Relaxed structures from a DFT study of an O vacancy near the interface of Al2O3 on As-terminated In0.5Ga0.5As(001)

They can include metastable forms and reference structures, such as a clean host or a free molecule. Learned potentials proposed many of the starting structures, and made any amorphous part.

A reaction's end (Al58As56Ga24H6In24O80), relaxed in r2SCAN:
248
Lattice="11.849 0 0 0 11.7451 0 -0.5169 -0.4714 31.2563" pbc="T T T"
As 0.911 0.723 0.237
As 4.143 4.718 0.227
As 7.962 2.072 0.252
As 8.124 7.752 0.265
As 10.663 4.856 0.419
H 5.255 5.74 0.41
As 0.687 6.522 0.52
As 3.463 9.348 0.644
As 9.614 9.709 0.641
In 11.814 2.765 1.565
In 5.796 8.733 1.558
Ga 2.65 11.471 1.608
In 5.737 2.944 1.697
Ga 8.538 0.013 1.753
Ga 2.636 5.73 1.923
Ga 9.015 5.954 1.87
In 11.702 8.629 1.9
As 4.114 1.309 3.009
As 10.098 1.398 3.111
As 7.403 4.428 3.113
As 4.203 7.204 3.19
As 7.264 10.184 3.207
As 1.43 4.121 3.3
As 1.409 10.145 3.316
As 10.147 7.299 3.521
In 5.672 -0.066 4.64
Ga 8.708 2.844 4.577
Ga 2.866 2.733 4.674
In 5.736 5.732 4.694
Ga 2.828 8.653 4.681
In 11.604 11.64 4.672
In 11.737 5.656 4.778
Ga 8.665 8.768 4.768
As 1.443 1.308 6.123
As 7.341 1.377 6.073
As 4.148 10.166 6.141
As 4.19 4.214 6.154
As 10.041 4.241 6.155
As 1.475 7.197 6.163
As 7.304 7.244 6.16
As 10.057 10.197 6.196
Ga 8.692 -0.069 7.593
In 5.789 2.792 7.64
In 11.698 2.791 7.592
Ga 2.821 5.714 7.59
Ga 8.694 5.769 7.592
In 5.74 8.72 7.645
In 11.689 8.676 7.605
Ga 2.783 11.603 7.618
As 1.438 4.281 9.049
As 4.166 1.323 9.083
As 10.083 1.345 9.056
As 7.351 4.311 9.086
As 4.156 7.187 9.057
As 10.064 7.221 9.065
As 1.43 10.145 9.085
As 7.359 10.203 9.073
In -0.172 -0.118 10.538
Ga 2.806 2.822 10.514
Ga 8.748 2.84 10.5
In 11.652 5.719 10.511
Ga 2.792 8.637 10.518
Ga 8.718 8.726 10.536
In 5.783 -0.102 10.583
In 5.729 5.756 10.572
As 4.207 10.077 11.948
As 1.409 1.404 11.968
As 7.394 1.431 11.998
As 10.111 4.226 12.012
As 4.153 4.251 12.042
As 1.385 7.185 11.965
As 7.343 7.244 11.989
As 10.098 10.177 12.025
Ga 2.825 -0.133 13.264
Ga 2.696 5.696 13.441
Ga 8.705 5.723 13.376
Ga 8.784 0.002 13.455
In 5.833 2.865 13.55
In -0.171 8.652 13.478
In 5.79 8.688 13.549
In -0.143 2.814 13.576
As 4.168 1.26 14.758
As 4.032 7.171 14.848
As 1.461 10.248 14.752
As 9.997 7.152 14.864
As 7.442 10.302 14.868
As 7.378 4.444 15.021
As 10.14 1.373 15.115
As 1.399 4.292 15.1
Ga 2.89 8.881 16.224
Ga 2.865 2.639 16.342
Ga 8.812 8.809 16.292
In 5.66 -0.172 16.358
In -0.074 -0.233 16.512
Ga 8.722 2.952 16.476
In 5.557 5.8 16.462
In 11.549 5.806 16.491
As 0.799 8.002 17.469
As 6.623 7.998 17.489
As 2.196 0.573 17.626
As 4.639 3.653 17.625
H 8.447 0.348 17.735
As 7.337 1.384 17.77
As 4.697 9.608 17.821
As 10.684 9.497 17.894
As 10.044 4.506 18.27
H 1.132 7.728 18.923
Al 3.156 3.871 19.444
O 9.597 -0.267 19.739
Al 1.302 0.734 19.787
O 1.5 4.527 19.798
O 6.904 5.898 19.817
O -0.047 1.898 19.894
Al -0.103 3.69 19.873
Al 6.93 7.845 19.891
Al 8.656 5.699 19.976
O 4.622 0.395 20.229
Al 7.441 1.738 20.213
O 6.938 9.62 20.183
O 8.777 7.483 20.392
Al 10.383 1.006 20.537
O 9.123 2.309 20.542
O 3.866 5.221 20.519
Al 8.335 10.655 20.521
Al 4.402 2.033 20.629
O 6.088 2.792 20.718
Al 5.66 10.854 20.651
Al 5.506 5.752 20.869
O 7.163 0.161 21.005
Al 2.189 5.796 21.018
O 0.733 11.369 20.981
O 5.489 7.524 21.096
O 2.652 7.504 21.396
H 3.033 0.211 21.643
O 11.205 3.767 21.62
O 8.776 4.947 21.61
O 0.43 6.319 21.556
Al 9.801 8.215 21.681
O -0.35 8.77 21.852
O 9.13 9.863 21.893
Al 9.328 3.297 22.032
Al 4.158 8.318 21.997
O 4.729 10.06 22.02
H 2.704 0.486 22.252
O 10.478 0.777 22.327
Al 1.094 7.8 22.35
Al 0.531 10.298 22.305
O 6.244 5.113 22.404
O 4.353 2.647 22.499
Al 6.136 3.3 22.454
O 2.044 4.791 22.547
Al 0.223 4.952 22.627
O 7.78 2.559 22.673
Al 7.91 5.865 22.924
Al 2.765 3.282 22.95
O 9.241 7.144 23.002
O 1.895 9.41 22.981
Al 9.701 10.856 23.232
Al 11.417 1.904 23.338
O 1.275 2.437 23.346
Al 4.786 10.98 23.606
O 10.091 3.025 23.707
O 4.092 7.729 23.709
O 5.888 0.744 23.767
O 11.376 10.68 23.795
O 8.451 0.011 24.043
Al 7.47 1.48 24.03
O 1.236 7.305 24.066
O 3.55 0.521 24.217
O 6.08 3.156 24.322
O -0.387 5.168 24.313
O 7.06 7.033 24.253
O 8.297 4.847 24.4
O 6.115 9.998 24.389
Al 4.655 1.926 24.496
Al 2.556 8.586 24.538
O 9.026 9.413 24.548
Al 8.774 7.69 24.641
O 3.239 3.291 24.716
Al 5.365 7.18 24.791
Al 9.952 4.326 24.923
O 3.744 9.962 24.856
O -0.03 1.363 24.991
Al 7.696 10.431 24.983
Al 6.659 4.631 25.115
Al 1.504 2.338 25.281
O 5.09 5.479 25.291
Al 0.803 6.12 25.309
Al -0.153 -0.325 25.37
Al 3.01 -0.319 25.724
O 7.893 1.671 25.82
Al 3.603 4.622 25.88
O 1.335 10.716 25.924
O 2.44 5.872 25.954
O 9.568 6.923 25.956
Al 5.304 9.83 26.009
O 4.945 1.955 26.313
O 0.949 3.623 26.295
O 5.306 8.076 26.328
O 2.217 8.415 26.306
O 2.443 1.268 26.358
O 10.312 0.028 26.473
O 9.854 3.461 26.463
Al 9.529 1.665 26.602
O 7.092 10.236 26.616
Al 6.561 2.328 26.793
O 6.804 4.093 26.766
O 0.278 6.711 26.898
O 4.406 11.081 26.908
Al 10.562 7.534 27.253
O 11.13 9.234 27.258
Al 1.122 9.529 27.334
O 3.502 3.841 27.501
Al 2.123 6.962 27.483
Al 3.497 2.02 27.591
Al 1.091 3.636 28.025
Al 10.624 10.813 27.984
Al 5.194 7.602 28.062
O 3.824 6.505 28.248
Al 9.688 3.696 28.314
Al 7.694 9.994 28.272
O 9.385 1.915 28.375
Al 6.751 4.841 28.365
O 6.584 6.576 28.444
O 8.428 8.439 28.352
O 0.464 11.109 28.376
O 6.907 2.009 28.453
O 1.855 2.122 28.675
O 11.342 4.084 28.723
O 1.664 5.289 28.72
O 1.766 8.431 28.657
O 9.05 11.097 28.721
Al 4.753 11.197 28.675
O 8.459 4.9 28.775
O 10.341 6.74 28.849
O 4.696 9.137 28.802
O 4.464 1.316 28.94
Al 3.608 4.885 29.014
O 6.551 11.146 29.034
Al 8.443 6.846 29.114
Al 8.008 0.788 29.221
O 5.429 4.084 29.239
O 2.97 11.024 29.2
Al 1.542 0.436 29.368
Al -0.101 5.713 29.389
Al 3.045 9.26 29.592
Al 5.68 2.344 29.729
H 9.531 9.432 30.47

A reaction's end (Al58As56Ga24H6In24O80), relaxed in r2SCAN:
248
Lattice="11.849 0 0 0 11.7451 0 -0.5169 -0.4714 31.2563" pbc="T T T"
As 0.926 0.739 0.249
As 7.971 2.07 0.2
As 4.18 4.753 0.238
H 5.291 5.787 0.347
As 8.144 7.771 0.268
As 10.784 4.989 0.447
As 0.809 6.657 0.545
As 9.645 9.727 0.633
As 3.507 9.401 0.658
In 0.029 2.829 1.542
In 5.844 8.78 1.557
Ga 2.703 11.532 1.605
Ga 8.577 0.06 1.726
In 5.79 3.01 1.681
Ga 2.714 5.798 1.945
Ga 9.066 6.027 1.879
In 11.74 8.716 1.933
As 4.172 1.374 3.006
As 10.146 1.464 3.083
As 7.468 4.481 3.105
As 4.269 7.273 3.208
As 7.315 10.241 3.202
As 1.486 4.181 3.297
As 1.469 10.222 3.332
As 10.198 7.361 3.539
In 5.729 0 4.635
Ga 8.769 2.903 4.571
In 11.659 -0.016 4.666
Ga 2.925 2.801 4.673
In 5.812 5.798 4.694
Ga 2.886 8.725 4.691
In -0.052 5.716 4.78
Ga 8.718 8.843 4.774
As 1.497 1.389 6.131
As 7.396 1.448 6.071
As 4.25 4.29 6.149
As 10.095 4.307 6.159
As 1.531 7.266 6.165
As 7.363 7.318 6.17
As 4.206 10.242 6.15
As 10.114 10.28 6.192
Ga 2.84 -0.061 7.622
Ga 8.75 0.01 7.594
In -0.092 2.873 7.605
In 5.848 2.871 7.636
Ga 2.884 5.791 7.591
Ga 8.756 5.844 7.597
In -0.102 8.757 7.599
In 5.799 8.797 7.654
As 4.222 1.414 9.085
As 10.136 1.426 9.065
As 1.5 4.368 9.058
As 7.408 4.39 9.09
As 4.21 7.268 9.065
As 10.125 7.305 9.066
As 1.483 10.226 9.087
As 7.42 10.286 9.08
In -0.116 -0.036 10.544
Ga 2.864 2.91 10.526
Ga 8.805 2.925 10.511
In -0.127 5.819 10.516
Ga 2.846 8.723 10.523
Ga 8.786 8.815 10.541
In 5.847 -0.005 10.58
In 5.789 5.837 10.576
As 4.259 10.18 11.939
As 1.464 1.489 11.976
As 7.453 1.518 12.015
As 10.184 4.316 12.008
As 1.433 7.293 11.989
As 7.408 7.332 11.985
As 10.165 10.263 12.045
As 4.205 4.348 12.057
Ga 2.873 -0.052 13.274
Ga 8.79 5.823 13.363
Ga 8.855 0.095 13.472
Ga 2.745 5.798 13.455
In -0.098 8.77 13.53
In 5.858 8.802 13.52
In -0.086 2.9 13.586
In 5.88 2.953 13.56
As 4.205 1.344 14.768
As 4.077 7.327 14.824
As 1.525 10.379 14.822
As 10.056 7.25 14.886
As 7.506 10.386 14.872
As 7.466 4.534 14.986
As 10.221 1.447 15.14
As 1.457 4.38 15.11
In 5.71 -0.09 16.337
In 5.665 5.965 16.345
Ga 8.89 8.921 16.322
Ga 2.936 8.977 16.278
Ga 2.907 2.708 16.366
Ga 8.798 3.043 16.46
In -0.253 5.878 16.503
In 0.038 -0.091 16.626
As 4.773 3.822 17.479
As 0.857 8.072 17.496
As 6.697 8.095 17.507
H 8.47 0.422 17.706
As 7.375 1.476 17.721
As 2.231 0.768 17.835
As 10.76 9.589 17.934
As 4.783 9.721 17.866
As 10.089 4.527 18.254
H 1.2 7.802 18.948
Al 3.222 4.145 19.153
O 1.538 4.473 19.74
O 9.528 -0.295 19.759
H 3.365 2.656 19.81
O 6.901 5.872 19.78
O -0.066 1.84 19.945
Al -0.09 3.629 19.853
Al 6.926 7.808 19.902
Al 8.655 5.674 19.96
Al 1.445 0.861 20.143
Al 7.435 1.722 20.162
O 6.894 9.558 20.245
O 4.4 0.328 20.396
O 8.774 7.449 20.388
Al 10.352 0.968 20.539
O 9.101 2.281 20.515
O 3.87 5.154 20.508
Al 8.257 10.63 20.54
Al 5.529 10.773 20.571
Al 4.469 1.97 20.724
O 6.072 2.773 20.675
Al 5.511 5.704 20.841
O 7.036 0.141 20.883
Al 2.177 5.656 21.085
O 5.469 7.461 21.081
O 0.835 11.347 21.144
H 2.221 1.891 21.372
O 2.647 7.376 21.437
O 11.139 3.753 21.567
O 8.729 4.921 21.591
O 0.437 6.231 21.579
Al 9.783 8.179 21.686
O 11.485 8.713 21.904
O 9.1 9.821 21.883
Al 9.297 3.277 21.995
Al 4.141 8.229 22.009
O 4.679 9.965 22
O 10.384 0.714 22.341
O 4.306 2.649 22.413
Al 6.105 3.277 22.441
O 6.218 5.078 22.383
Al 1.081 7.709 22.372
Al 0.547 10.231 22.385
O 1.947 4.515 22.494
O 7.736 2.51 22.63
Al 0.166 4.858 22.625
Al 2.578 2.925 22.863
Al 7.87 5.841 22.911
O 9.224 7.096 22.998
O 1.879 9.296 23.023
Al 9.669 10.795 23.228
Al 11.229 1.775 23.479
O 1.077 2.245 23.562
Al 4.745 10.917 23.558
O 5.831 0.703 23.719
O 10.011 3.02 23.68
O 4.081 7.654 23.722
O 11.353 10.691 23.824
O 8.392 -0.059 24.002
Al 7.426 1.421 23.986
O 3.48 0.458 24.119
O 1.243 7.179 24.075
O 7.039 7.02 24.233
O 6.025 3.097 24.288
O 11.427 5.099 24.307
O 8.232 4.815 24.378
O 6.083 9.968 24.381
Al 4.597 1.862 24.479
O 9.01 9.362 24.544
Al 8.757 7.639 24.638
Al 2.55 8.48 24.552
O 3.171 3.174 24.66
Al 5.354 7.112 24.797
O 3.708 9.902 24.836
Al 9.888 4.329 24.911
Al 7.671 10.376 24.989
Al 6.619 4.548 25.105
O -0.403 1.367 25.245
O 5.068 5.408 25.271
Al 0.799 5.993 25.317
Al 1.377 2.297 25.362
Al -0.264 11.327 25.453
Al 2.957 -0.381 25.666
O 7.918 1.634 25.752
Al 3.569 4.519 25.815
O 9.558 6.834 25.935
O 1.276 10.674 25.928
O 2.445 5.802 25.956
Al 5.266 9.779 25.992
O 2.388 1.204 26.321
O 4.932 1.873 26.282
O 0.899 3.623 26.33
O 5.279 8.019 26.323
O 2.187 8.359 26.313
O 9.817 3.448 26.426
O 10.151 -0.216 26.492
Al 9.641 1.581 26.47
O 7.053 10.177 26.616
Al 6.573 2.239 26.744
O 6.78 4.012 26.747
O 0.277 6.612 26.891
O 4.353 11.034 26.875
Al 10.57 7.415 27.243
O 11.119 9.115 27.288
Al 1.097 9.467 27.347
O 3.486 3.768 27.461
Al 2.096 6.894 27.487
Al 3.472 1.953 27.557
Al 10.552 10.672 28.019
Al 1.044 3.584 28.063
Al 5.165 7.533 28.055
Al 9.647 3.613 28.24
O 9.404 1.819 28.268
O 3.789 6.441 28.254
Al 7.635 9.934 28.285
O 6.906 1.934 28.408
Al 6.721 4.754 28.351
O 6.55 6.492 28.444
O 8.362 8.376 28.355
O 0.392 11.043 28.376
O 1.821 2.051 28.641
Al 4.712 11.139 28.643
O 11.284 3.994 28.741
O 1.746 8.366 28.665
O 8.427 4.804 28.778
O 1.633 5.188 28.766
O 10.299 6.654 28.844
O 4.665 9.077 28.781
O 9.007 10.999 28.793
O 4.433 1.253 28.911
Al 3.574 4.809 28.989
O 6.497 11.096 29.022
Al 8.405 6.78 29.105
Al 8.03 0.744 29.173
O 5.396 3.992 29.214
O 2.919 10.961 29.154
Al 1.497 0.373 29.344
Al -0.196 5.602 29.484
Al 3.024 9.206 29.584
Al 5.676 2.256 29.682
H 9.591 9.408 30.468

A reaction's end (Al58As56Ga24H6In24O80), relaxed in HSE06:
248
Lattice="11.849 0 0 0 11.7451 0 -0.5169 -0.4714 31.2563" pbc="T T T"
As 0.908 0.722 0.238
As 7.966 2.078 0.248
As 4.16 4.726 0.225
As 8.125 7.758 0.278
As 10.668 4.854 0.412
H 5.265 5.755 0.407
As 0.677 6.518 0.516
As 3.454 9.336 0.647
As 9.608 9.704 0.648
In 11.817 2.766 1.561
In 5.794 8.739 1.552
Ga 2.656 11.473 1.601
In 5.733 2.942 1.689
Ga 8.537 0.015 1.752
Ga 2.638 5.736 1.911
Ga 9.016 5.947 1.866
In 11.701 8.628 1.891
As 4.121 1.309 3.006
As 10.104 1.399 3.105
As 7.399 4.421 3.105
As 4.209 7.208 3.179
As 7.26 10.185 3.201
As 1.427 4.127 3.29
As 1.407 10.143 3.304
As 10.154 7.296 3.513
In 5.673 -0.066 4.637
Ga 8.71 2.843 4.573
Ga 2.865 2.736 4.668
In 5.738 5.734 4.683
Ga 2.828 8.653 4.673
In 11.607 11.637 4.662
In 11.739 5.657 4.772
Ga 8.666 8.767 4.761
As 1.438 1.308 6.117
As 7.338 1.377 6.07
As 4.195 4.218 6.145
As 4.151 10.167 6.136
As 10.047 4.242 6.151
As 1.472 7.198 6.158
As 7.301 7.242 6.152
As 10.063 10.197 6.188
Ga 8.694 -0.07 7.589
In 5.789 2.795 7.632
In 11.699 2.791 7.587
Ga 2.823 5.716 7.587
Ga 8.696 5.769 7.589
In 5.741 8.719 7.637
In 11.69 8.678 7.599
Ga 2.784 11.606 7.614
As 1.436 4.281 9.045
As 4.171 1.328 9.078
As 10.089 1.346 9.055
As 7.348 4.312 9.082
As 4.162 7.19 9.054
As 10.071 7.224 9.061
As 1.426 10.146 9.082
As 7.356 10.2 9.068
In -0.171 -0.117 10.537
Ga 2.809 2.826 10.513
Ga 8.747 2.84 10.5
In 11.656 5.722 10.505
Ga 2.794 8.641 10.516
Ga 8.72 8.727 10.534
In 5.787 -0.1 10.574
In 5.73 5.757 10.569
As 4.215 10.084 11.944
As 1.406 1.407 11.968
As 7.389 1.431 11.999
As 10.117 4.232 12.008
As 4.16 4.255 12.044
As 1.384 7.185 11.964
As 7.34 7.245 11.987
As 10.104 10.178 12.025
Ga 2.831 -0.126 13.262
Ga 2.701 5.702 13.444
Ga 8.706 5.725 13.375
Ga 8.787 0.004 13.456
In -0.169 8.651 13.475
In 5.792 8.693 13.542
In -0.142 2.82 13.571
In 5.834 2.865 13.553
As 1.466 10.245 14.744
As 4.169 1.267 14.768
As 4.04 7.186 14.849
As 10.001 7.154 14.865
As 7.436 10.303 14.869
As 7.377 4.446 15.022
As 10.146 1.379 15.112
As 1.393 4.3 15.099
Ga 2.893 8.89 16.232
Ga 2.866 2.66 16.347
Ga 8.814 8.814 16.288
In 5.664 -0.165 16.357
In -0.059 -0.227 16.486
Ga 8.729 2.959 16.482
In 5.557 5.809 16.455
In 11.549 5.812 16.494
As 0.787 8.016 17.456
As 6.619 8.007 17.491
As 2.215 0.562 17.617
As 4.655 3.664 17.621
H 8.454 0.351 17.735
As 7.341 1.385 17.77
As 4.712 9.618 17.823
As 10.694 9.517 17.87
As 10.062 4.498 18.277
H 1.119 7.745 18.91
Al 3.18 3.864 19.456
O 9.583 -0.265 19.745
Al 1.246 0.652 19.75
O 1.517 4.505 19.812
O 6.913 5.901 19.826
O -0.048 1.868 19.899
Al -0.083 3.663 19.885
Al 6.931 7.841 19.895
Al 8.665 5.698 19.984
O 4.616 0.386 20.249
Al 7.443 1.728 20.217
O 6.936 9.614 20.198
O 8.782 7.48 20.394
O 9.121 2.306 20.55
O 3.878 5.225 20.522
Al 8.329 10.653 20.53
Al 10.371 0.999 20.551
Al 4.413 2.028 20.635
O 6.097 2.783 20.728
Al 5.655 10.845 20.656
Al 5.515 5.751 20.876
O 7.156 0.153 21.005
Al 2.202 5.784 21.026
O 0.706 11.316 20.972
O 5.492 7.519 21.107
O 2.654 7.496 21.404
H 2.998 0.278 21.617
O 11.223 3.741 21.631
O 8.791 4.94 21.615
O 0.446 6.293 21.565
Al 9.786 8.21 21.692
O -0.363 8.734 21.872
O 9.135 9.864 21.896
Al 9.333 3.287 22.039
Al 4.158 8.31 22.005
O 4.722 10.055 22.027
H 2.637 0.568 22.203
O 10.485 0.775 22.335
Al 0.505 10.268 22.312
O 6.256 5.103 22.407
Al 1.096 7.777 22.358
O 4.369 2.641 22.516
Al 6.146 3.29 22.462
O 2.067 4.788 22.555
Al 0.248 4.927 22.637
O 7.786 2.55 22.682
Al 7.916 5.844 22.928
Al 2.783 3.279 22.953
O 9.204 7.148 23.006
O 1.876 9.394 22.986
Al 11.428 1.909 23.326
O 1.281 2.457 23.343
Al 9.686 10.838 23.254
Al 4.78 10.976 23.612
O 10.098 3.017 23.709
O 4.089 7.73 23.717
O 5.891 0.737 23.791
O 11.361 10.666 23.805
Al 7.468 1.482 24.045
O 8.443 0.007 24.056
O 1.242 7.287 24.071
O 3.552 0.518 24.21
O 6.096 3.154 24.333
O -0.378 5.156 24.318
O 7.047 6.988 24.292
O 8.312 4.838 24.402
O 6.098 9.987 24.394
Al 4.66 1.923 24.5
Al 2.547 8.581 24.539
O 8.994 9.406 24.541
O 3.243 3.286 24.719
Al 8.752 7.682 24.651
Al 5.348 7.17 24.805
Al 9.961 4.31 24.922
O 3.732 9.961 24.858
O -0.003 1.354 24.967
Al 7.674 10.43 24.983
Al 6.66 4.652 25.108
Al 1.516 2.339 25.273
O 5.073 5.469 25.291
Al 0.804 6.115 25.319
Al -0.148 -0.319 25.367
Al 3.008 -0.318 25.72
O 7.894 1.674 25.829
Al 3.592 4.615 25.887
O 1.334 10.72 25.93
O 2.438 5.872 25.968
O 9.568 6.945 25.961
Al 5.29 9.822 26.014
O 4.943 1.964 26.315
O 0.963 3.619 26.292
O 5.292 8.071 26.336
O 2.2 8.414 26.301
O 2.45 1.268 26.352
O 10.331 0.051 26.477
O 9.859 3.456 26.466
Al 9.521 1.67 26.617
O 7.079 10.226 26.616
Al 6.559 2.349 26.783
O 6.804 4.112 26.761
O 0.277 6.71 26.906
O 4.399 11.08 26.906
Al 10.564 7.54 27.257
O 11.128 9.242 27.261
Al 1.118 9.532 27.335
O 3.494 3.84 27.508
Al 2.123 6.968 27.484
Al 3.495 2.019 27.589
Al 1.101 3.636 28.021
Al 10.628 10.822 27.982
Al 5.19 7.602 28.072
Al 9.688 3.703 28.32
O 3.819 6.508 28.258
Al 7.69 10 28.268
O 9.38 1.926 28.383
O 6.906 2.019 28.441
Al 6.751 4.847 28.365
O 8.416 8.449 28.371
O 0.466 11.104 28.382
O 6.579 6.58 28.454
O 1.856 2.117 28.67
O 11.346 4.086 28.712
O 1.665 5.286 28.726
O 1.774 8.439 28.651
O 9.047 11.107 28.703
Al 4.753 11.202 28.669
O 8.458 4.908 28.773
O 10.338 6.744 28.847
O 4.698 9.142 28.804
O 4.465 1.319 28.936
Al 3.603 4.886 29.015
O 6.55 11.155 29.028
Al 8.439 6.854 29.12
Al 7.999 0.794 29.213
O 5.43 4.087 29.234
O 2.978 11.028 29.207
Al 1.545 0.436 29.369
Al -0.102 5.714 29.379
Al 3.049 9.266 29.593
Al 5.682 2.348 29.716
H 9.509 9.438 30.475

A reaction's end (Al58As56Ga24H6In24O80), relaxed in HSE06:
248
Lattice="11.849 0 0 0 11.7451 0 -0.5169 -0.4714 31.2563" pbc="T T T"
As 0.924 0.737 0.249
As 7.97 2.07 0.206
As 4.192 4.752 0.23
As 8.14 7.767 0.281
As 10.759 4.957 0.441
H 5.297 5.79 0.351
As 0.77 6.618 0.537
As 9.632 9.713 0.644
As 3.49 9.376 0.66
In 0.018 2.817 1.546
In 5.834 8.776 1.554
Ga 2.701 11.523 1.6
Ga 8.568 0.049 1.731
In 5.777 2.999 1.678
Ga 2.703 5.789 1.926
Ga 9.057 6.006 1.881
In 11.736 8.697 1.915
As 4.17 1.363 3.004
As 10.141 1.45 3.084
As 7.452 4.464 3.104
As 4.263 7.262 3.196
As 7.301 10.231 3.2
As 1.475 4.176 3.288
As 1.458 10.207 3.317
As 10.199 7.35 3.529
In 5.722 -0.011 4.636
Ga 8.762 2.891 4.572
In 11.654 -0.034 4.659
Ga 2.915 2.792 4.668
In 5.801 5.79 4.687
Ga 2.877 8.713 4.683
In -0.057 5.708 4.774
Ga 8.713 8.83 4.768
As 1.484 1.377 6.125
As 7.385 1.436 6.071
As 4.246 4.282 6.145
As 4.201 10.231 6.145
As 10.095 4.299 6.154
As 1.519 7.257 6.162
As 7.352 7.305 6.163
As 10.112 10.268 6.188
Ga 2.834 -0.07 7.62
Ga 8.745 -0.001 7.593
In -0.099 2.863 7.601
In 5.841 2.865 7.632
Ga 2.877 5.782 7.59
Ga 8.751 5.835 7.595
In -0.108 8.749 7.597
In 5.793 8.787 7.647
As 4.22 1.407 9.083
As 10.136 1.418 9.064
As 1.489 4.358 9.056
As 7.398 4.381 9.088
As 4.209 7.261 9.063
As 10.124 7.298 9.065
As 1.472 10.218 9.086
As 7.41 10.274 9.077
In -0.12 -0.042 10.544
Ga 2.859 2.904 10.526
Ga 8.799 2.916 10.511
In -0.131 5.813 10.515
Ga 2.841 8.717 10.523
Ga 8.781 8.807 10.542
In 5.843 -0.013 10.574
In 5.784 5.83 10.573
As 4.26 10.176 11.938
As 1.455 1.483 11.978
As 7.442 1.509 12.016
As 10.183 4.31 12.007
As 1.426 7.285 11.99
As 7.397 7.325 11.984
As 10.163 10.257 12.046
As 4.206 4.343 12.057
Ga 2.873 -0.054 13.275
Ga 8.782 5.815 13.363
Ga 8.851 0.089 13.475
Ga 2.744 5.792 13.459
In -0.102 8.764 13.529
In 5.852 8.796 13.518
In -0.091 2.897 13.585
In 5.875 2.946 13.561
As 4.203 1.343 14.777
As 4.078 7.326 14.828
As 1.522 10.372 14.819
As 10.055 7.244 14.883
As 7.491 10.38 14.875
As 7.455 4.528 14.99
As 10.221 1.447 15.141
As 1.447 4.377 15.114
In 5.707 -0.089 16.342
In 5.658 5.962 16.347
Ga 8.885 8.916 16.313
Ga 2.934 8.978 16.282
Ga 2.898 2.707 16.372
Ga 8.799 3.045 16.467
In -0.258 5.881 16.502
In 0.043 -0.09 16.612
As 4.78 3.812 17.479
As 0.838 8.082 17.483
As 6.685 8.095 17.506
H 8.479 0.418 17.705
As 7.381 1.467 17.724
As 2.236 0.75 17.832
As 10.757 9.599 17.91
As 4.79 9.717 17.863
As 10.1 4.526 18.26
H 1.177 7.809 18.935
Al 3.234 4.144 19.162
O 1.552 4.472 19.747
O 9.529 -0.289 19.765
H 3.372 2.641 19.8
O 6.91 5.881 19.791
Al -0.075 3.626 19.864
Al 6.929 7.811 19.904
O -0.059 1.838 19.953
Al 8.663 5.681 19.969
Al 1.448 0.85 20.145
Al 7.445 1.714 20.167
O 6.901 9.561 20.247
O 4.413 0.322 20.393
O 8.781 7.454 20.392
Al 10.359 0.968 20.548
O 9.108 2.28 20.523
O 3.882 5.159 20.51
Al 8.264 10.633 20.544
Al 5.539 10.773 20.58
Al 4.478 1.962 20.725
O 6.081 2.762 20.681
Al 5.52 5.709 20.849
O 7.043 0.138 20.889
Al 2.189 5.657 21.089
O 5.474 7.463 21.09
O 0.832 11.343 21.153
H 2.24 1.881 21.368
O 2.654 7.378 21.442
O 11.153 3.751 21.576
O 8.742 4.921 21.597
O 0.452 6.223 21.587
Al 9.777 8.184 21.696
O 11.483 8.701 21.91
O 9.108 9.829 21.888
Al 9.306 3.275 21.999
Al 4.145 8.232 22.014
O 4.684 9.968 22.008
O 10.395 0.712 22.347
O 4.319 2.646 22.413
Al 6.115 3.27 22.442
O 6.231 5.073 22.384
Al 1.087 7.705 22.376
Al 0.536 10.223 22.387
O 1.968 4.523 22.496
O 7.745 2.509 22.637
Al 0.188 4.85 22.633
Al 2.599 2.936 22.863
Al 7.879 5.83 22.917
O 9.203 7.105 23.001
O 1.873 9.293 23.023
Al 9.666 10.799 23.24
Al 11.253 1.778 23.466
O 1.093 2.273 23.546
Al 4.745 10.92 23.567
O 5.837 0.705 23.734
O 10.025 3.011 23.679
O 4.084 7.661 23.727
O 11.347 10.681 23.831
O 8.392 -0.053 24.017
Al 7.428 1.428 23.997
O 3.491 0.46 24.126
O 1.248 7.178 24.078
O 6.038 3.099 24.292
O 11.436 5.097 24.314
O 7.035 6.991 24.258
O 8.25 4.809 24.384
O 6.075 9.969 24.387
Al 4.605 1.865 24.487
O 8.99 9.364 24.54
Al 8.746 7.641 24.644
Al 2.547 8.484 24.55
O 3.186 3.177 24.657
Al 5.346 7.109 24.806
O 3.705 9.906 24.84
Al 9.902 4.308 24.908
Al 7.66 10.381 24.987
Al 6.622 4.565 25.096
O -0.347 1.363 25.217
O 5.059 5.405 25.27
Al 0.801 6.003 25.325
Al 1.384 2.294 25.351
Al -0.248 11.34 25.449
Al 2.964 -0.375 25.67
O 7.912 1.639 25.764
Al 3.561 4.519 25.818
O 9.561 6.867 25.942
O 1.283 10.681 25.934
O 2.445 5.808 25.963
Al 5.262 9.777 25.996
O 2.399 1.211 26.318
O 4.933 1.887 26.287
O 0.919 3.622 26.323
O 5.275 8.02 26.328
O 2.178 8.364 26.307
O 9.827 3.437 26.43
O 10.178 -0.176 26.5
Al 9.613 1.59 26.499
O 7.051 10.174 26.615
Al 6.568 2.262 26.745
O 6.782 4.032 26.742
O 0.278 6.623 26.9
O 4.356 11.037 26.876
Al 10.572 7.435 27.246
O 11.12 9.134 27.292
Al 1.098 9.475 27.346
O 3.483 3.774 27.465
Al 2.104 6.909 27.482
Al 3.472 1.96 27.558
Al 10.564 10.693 28.021
Al 1.06 3.589 28.055
Al 5.167 7.54 28.062
O 9.393 1.836 28.286
Al 9.653 3.625 28.251
Al 6.726 4.767 28.348
O 3.79 6.452 28.258
Al 7.64 9.943 28.281
O 6.904 1.95 28.406
O 8.361 8.388 28.373
O 0.404 11.046 28.383
O 6.551 6.502 28.45
O 1.827 2.054 28.64
Al 4.718 11.15 28.641
O 11.296 4.007 28.728
O 1.759 8.38 28.657
O 8.431 4.819 28.77
O 1.639 5.193 28.764
O 10.303 6.666 28.841
O 4.673 9.086 28.785
O 9.01 11.014 28.779
O 4.437 1.262 28.909
Al 3.577 4.817 28.987
O 6.505 11.109 29.016
Al 8.408 6.791 29.111
Al 8.016 0.749 29.174
O 5.402 4.004 29.21
O 2.934 10.971 29.167
Al 1.507 0.379 29.35
Al -0.177 5.618 29.453
Al 3.033 9.215 29.586
Al 5.676 2.269 29.678
H 9.55 9.417 30.474
